Computed values

With r²SCAN on r²SCAN+rVV10 geometries, we obtain for a Cl atom (bonded to Zr; one of 4 alike) of intact adsorbed ZrCl4 on α-quartz SiO2(10-10) with 7.6 vicinal ≡Si-OH per nm² (adsorbate coverage of 0.76 per nm²) a Bader atomic charge q(Cl) in the electronic ground state of -0.61 e, a Bader charge on core-ionised Cl, counting the hole's positive charge of 0.08 e, a ΔN_Bader of the adsorbate (core-hole state minus ground state, overestimates charge transfer) of 0.08 and an initial-state ΔBE(Cl 2p3/2) range across like atoms (max − min) of 0.40 eV.

Calculations on an N atom (in C7H12HfNO; bonded to 2 C and Hf, and to Hf of the surface) of the adsorbed product of the step O-Hf(C5H5)(NMe2)2* + H2O → O-Hf(C5H5)(NMe2)(OH)* + HNMe2 (earlier: HfCp(NMe2)3 binds at O-H and loses NMe2 as HNMe2) on hydroxylated monoclinic HfO2(-111), with 2.3 terminal OH and 2.3 bridging OH per nm² (coverage 0.76 per nm²) with r²SCAN ΔSCF on r²SCAN+rVV10 geometries (remark: not checked against measurements; the product may have lower forms) yield a N 1s binding-energy shift relative to gas-phase HfCp(NMe2)3 (N bonded to 2 C and Hf), averaged over 3 atoms of this kind of 0.24 eV, an initial-state N 1s binding energy shift vs. N bonded to 2 C and Hf in gas-phase HfCp(NMe2)3, mean of 3 such atoms of 1.25 eV and a screening part of the nitrogen 1s chemical shift, ref. N bound to 2 C and Hf in gaseous (C5H5)Hf(NMe2)3, averaged over 3 such atoms of -1.01 eV.

Calculations on an O atom (bonded to 1 In, 1 Ga and 1 Zn at 1.80 to 2.12 Å) in a-InGaZnO4 model prepared by cooling at 3 K/ps (pristine, quenched model 6) with HSE06 on r²SCAN geometries (remark: such values missed their lab check; a learned potential made the glass) yield a C_Q(¹⁷O) of 4.93 MHz.

Calculations on diffusion of the pair of substitutional C and a vacancy on Si sites along the Σ5 (310)[001] symmetric tilt grain boundary in fluorite CoSi2 with PBEsol (remark: not checked against measurements; not relaxed in its magnetic state) yield a defect formation energy at the boundary minus that of the same defect in bulk CoSi2 of -2.60 eV.

Calculations on a surface O atom (bonded to H and 2 Al, and to Al of the adsorbate; 0.1 Å above the adsorbate-free surface's top heavy atom; one of 2 alike) beside the adsorbed product of the step O-H* + AlBr3 → O-AlBr2* + HBr on hydroxylated α-Al2O3(0001), with 15.3 bridging OH per nm² (coverage 0.73 per nm²) with PBEsol ΔSCF on r²SCAN+rVV10 geometries (remark: its lab check passed, but had no case like this; the product may have lower forms) yield an O 1s core-level binding energy (CLBE, from the surface's pre-adsorption vacuum level, aligned to one measured peak) of 536.53 eV and an E_B(O 1s) − E_B(substrate O 1s) of 2.19 eV.

With DD-PBE0 on HSE06 geometries, we obtain for Ti on Zr's site in monoclinic ZrO2 [P21/c] (charge -1, spin 1/2, about C1 symmetry, nucleus: Ti with 7 O at 2.03 to 2.34 Å, part of the defect and with the most spin) (remark: not checked against measurements) a nuclear quadrupole coupling constant C_Q of ⁴⁷Ti of 62.4 MHz.

With HSE06 on r²SCAN geometries, we obtain for a Zn atom (bonded to 4 O; 3.01 Å from the defect) at an O vacancy holding one H (charge -1; as H on metal; the missing O was bonded to 3 Ga; nearest metals Ga at 1.5 Å, Ga at 1.7 Å, Ga at 2.1 Å, Zn at 3.6 Å and Ga at 3.6 Å) in non-crystalline Ga-Zn oxide of metal composition Ga:Zn = 2:1 (remark: such values missed their lab check; a learned potential made the glass; metals trap two of the electrons) a C_Q(⁶⁷Zn) of 17.6 MHz.

With harmonic transition-state theory on RPBE//rev-vdW-DF2, we obtain for the decomposition of *(CH3)2NNH2 to *N(CH3)2 and *NH2 on CH2CHCHCH2-modified Ru(0001) (CH2CHCHCH2 coverage 2.0 nm⁻²) (1.02 nm² surface supercell) (remark: any barrier to entering the layer is left out; may be too fast, as any rise to the separated fragments isn't counted) a log₁₀ of the reaction probability per gas-surface collision at 300 °C, without blocking by the layer of -9.5.

Calculations on an Ag–Mg defect pair (Ag_Zn–Mg_Zn) in ZnO (charge 0, spin 1/2, about C1 symmetry, nucleus: Zn with 4 O at 1.96 to 1.99 Å, 3.06 Å from the atom with the most spin) with DD-PBE0 on HSE06 geometries yield a C_Q(⁶⁷Zn) of 6.91 MHz and a site spin magnetisation (Voronoi-cell integration) of 0.004 electrons.

Calculations on near-interfacial nitrogen vacancy in the SiO2/GaN(1-100) system (3.3 Å into the GaN from interface 1, total charge +1, reaction: the N vacancy + H2 → 2 H on its cations) with r²SCAN (remark: one path at one site in one model; only H's modes are counted, with one too many at the saddle; not checked against measurements) yield a ZPE correction to the forward barrier (H) of -0.055 eV, a ΔZPE of the forward barrier for D of -0.039 eV, a ΔZPE‡_rev (H) of 0.000 eV, a zero-point correction to the reverse barrier with deuterium of 0.000 eV, a reaction ZPE change, products minus reactants, with ¹H of -0.055 eV and a zero-point vibrational energy (ZPVE) correction to the energy of reaction, deuterium case of -0.039 eV.

Calculations on the mean line of the regular O atoms 3 to 5.5 Å from the metal in the amorphous HfO2 in a stack of TiN(111)/a-HfO2/TiN(111) (+5.2 O/nm²) with r²SCAN ΔSCF (remark: one small model of the interface; the stack has a lower, rebuilt form; the oxide's binding energies are probably too high) yield a Fermi-level-referenced O 1s binding energy (calibrated with one measured line) of 531.85 eV.

With r²SCAN, we obtain for ZrC [Fm-3m] (tensile axis ∥ [111], all other σ_ij = 0) (remark: past the first instability in r2SCAN) a transverse strain along [1-10] at 32.5% tensile strain of -4.0 %, a transverse strain along [1-10] at 35% tensile strain of -4.4 %, a transverse strain along [1-10] at 37.5% tensile strain of -4.7 % and a transverse strain along [1-10] at 40% tensile strain of -5.4 %.

With r²SCAN with a full core hole, we obtain for an O atom (neighbours In at 2.15 Å (which has 5 O), In at 2.16 Å (6 O), In at 2.18 Å (6 O), In at 2.42 Å (5 O); 2.75 Å from the defect) at an O vacancy (charge 0; the missing O was bonded to 4 In; nearest metals In at 1.8 Å, In at 1.9 Å, In at 2.2 Å, In at 2.9 Å and In at 3.5 Å) in amorphous In2O3 (1 eV broadening, energy scale calibrated to ZnO's measured peak) (remark: not checked against measurements; a learned potential made the glass; it may ionize in a larger cell) a X-ray absorption cross-section σ at O K-edge peak 1 of 3 of 0.99 Mb, a peak absorption cross section at the oxygen K edge (2nd peak out of 3) of 0.85 Mb and an oxygen K-edge X-ray absorption cross section at peak 3 of 3 of 0.34 Mb.

Calculations on an O atom (bonded to C, and to 2 Ga of the surface) of intact adsorbed acetic acid on bare β-Ga2O3(010) (coverage 0.73 per nm²) with PBEsol ΔSCF on r²SCAN+rVV10 geometries (remark: its lab check passed, but had no case like this; the surface is metastable, as it has a lower form; at best metastable, as a reacted form is lower; a bond of the surface opens) yield an O 1s core-level binding energy (CLBE, from the surface's pre-adsorption vacuum level, aligned to one measured peak) of 537.40 eV and an E_B(O 1s) − E_B(substrate O 1s) of 0.97 eV.

With harmonic transition-state theory on r²SCAN+rVV10//rev-vdW-DF2, we obtain for CH3OH* dissociation into CH2OH* + H* on the Ir(111) surface at an acac coverage of 1.9 nm⁻² (1.61 nm² cell, acac: acetylacetonate) (remark: the same calculation in rev-vdW-DF2 missed its lab check on clean surfaces' barriers) a log10 of the forward rate constant in s⁻¹ at 200 °C of 7.0, a log10 of the forward rate constant in s⁻¹ at 300 °C of 8.1, a log10 of the forward rate constant in s⁻¹ at 400 °C of 8.9 and a log10 of the site-normalized backward rate constant in s⁻¹ at unit coverages, 300 °C of 6.2.

Calculations on Hf diffusion by exchange with a vacancy in NiSi2 [Fm-3m] (occupying the Ni lattice site, associated with a missing Ni atom) with r²SCAN (remark: not checked against measurements; the host rearranges differently round the pair and the lone vacancy; in the lowest pair an atom of Si has filled the Ni vacancy and left its own site empty) yield an E_b(solute–vacancy), with E_b > 0 for attraction of 1.62 eV.

Calculations on the gas-phase dissociative ionization e⁻ + Mo(vtms)(CO)4 → Mo(vtms)(CO)3 + CO⁺ + 2 e⁻ (vtms: vinyltrimethylsilane) with PBE0-D3(BJ)//ωB97X-D3(BJ) (remark: not checked against measurements; a structure keeps a stray imaginary mode) yield a minimum energy thermochemically required for the reaction at 0 K of 15.34 eV.

Calculations on an ordered monolayer of the sulfonic acid C6H6O3S (R-SO3H → RSO3* + ½ H2, R = phenyl) on unmodified copper (100) (4.51 molecules/nm², 2 per cell) with r²SCAN+rVV10 on rev-vdW-DF2 geometries (remark: not checked against measurements) yield a ΔE_rxn per molecule (vs uncoated surface + gas, negative if favourable) of -2.02 eV and a work function of the bare surface of 4.65 eV.

With optB88-vdW//rev-vdW-DF2, we obtain for the reaction cyclo[CH2CHCHCHCHCH]* → C6H6* + H* on Mo/Si-terminated tetragonal MoSi2(110) (remark: the same calculation in rev-vdW-DF2 missed its lab check) an intrinsic activation energy of the surface step, from the adsorbed reactant of 0.75 eV.

With optB88-vdW//rev-vdW-DF2, we obtain for the decomposition step of surface-bound cyclic CH(O)CHCHCHCH to cyclic CCHCH(O)CHCH plus adsorbed H on Rh(100) (remark: the same calculation in rev-vdW-DF2 missed its lab check) an intrinsic activation energy of the surface step, from the adsorbed reactant of 1.00 eV.

Calculations on a N–Ti defect pair (N_O–Ti_Mg) in MgO (charge -1, spin 1, about C2 symmetry, nucleus: Ti with 1 N at 2.08 Å and 5 O at 2.19 to 2.20 Å, part of the defect and with the most spin) with DD-PBE0 on HSE06 geometries (remark: transition-metal guests' couplings missed their lab check; the orbital term is left out, and may be large) yield a dipolar hyperfine constant T for ⁴⁷Ti (A∥ = a_iso + 2T) of -5.99 MHz.

With r²SCAN molecular dynamics, we obtain for the C knock-on in SiC [P63mc] (4H polytype, PKA on one of the inequivalent sites, coordinated by 4 Si, 192-atom supercell at 0 K, recoil direction about 3° from [10-10] and 59° from the direction to a bonded neighbor, impact parameter 0.7 Å with the Si atom 3.5 Å ahead) a maximum displacement of the primary knock-on atom after a recoil of 11.9 eV of 1.63 angstrom, a maximum displacement of the primary knock-on atom after a recoil of 14.3 eV of 1.95 angstrom, a maximum displacement of the primary knock-on atom after a recoil of 17.2 eV of 2.75 angstrom, a maximum displacement of the primary knock-on atom after a recoil of 20.6 eV of 3.17 angstrom, a maximum displacement of the primary knock-on atom after a recoil of 24.8 eV of 4.25 angstrom and a maximum displacement of the primary knock-on atom after a recoil of 29.7 eV of 4.52 angstrom.

Calculations on an O atom (neighbours Ga at 1.83 Å (which has 4 O), Zn at 1.86 Å (4 O), In at 2.17 Å (6 O); 2.95 Å from the defect) at an O vacancy (charge 0; the missing O was bonded to 2 In and 1 Zn; nearest metals In at 1.6 Å, In at 2.3 Å, Ga at 2.8 Å, Zn at 2.9 Å and Ga at 3.4 Å) in amorphous 3:2:1 indium-gallium-zinc oxide (smeared by 1 eV, energy axis anchored to the peak position measured for ZnO) with r²SCAN with a full core hole (remark: such values missed their lab check; a learned potential made the glass) yield an O K-edge XANES onset energy at σ = 0.25 Mb of 532.23 eV, a centroid energy of the O K-edge absorption spectrum between 528 and 548 eV of 538.52 eV, an O K-edge XANES peak energy (peak 1 of 4) of 534.5 eV, an O K-edge photoabsorption peak location (no. 2 of 4) of 538.2 eV, an energy of the 3rd of 4 absorption maxima at the oxygen K edge of 542.5 eV and an O K-edge NEXAFS peak position (4th of 4) of 546.1 eV.

With r²SCAN, we obtain for H at a vacancy trap on the N sublattice of Ta4N3 [I4/mmm] (lowest-energy N site, H coordinated by 6 Ta, vacancy formation energy included, H referenced to H2 gas and N to the pure element) (remark: not checked against measurements; a site further from the vacancy may bind it more) an energy of solution ΔE_sol (ZPE not included) of 1.82 eV and a ZPE-corrected solution energy of 1.86 eV.